DFT results

CaMgGe [P4/nmm], (001) surface, 14.6 Å film; DFT (PBEsol); electron affinity 2.1 eV
(112̄0) Au₃Pt surface [P6̄m2], 7.0 Å film; HISS (remark: doubtful: it includes the strain energy of another functional's geometry); specific surface energy 1.3 J m⁻²
β-bismuth monoiodide, V_I⁰ (site 1 of 2), 24-atom cell; HSEsol; total spin magnetic moment of the cell 1 μ_B; highest spin moment of any atom 0.170 μ_B
MgHf4S8 [C2/m]; OFR2; DOS near EF (about ±0.4 eV) 0.350 states/eV per atom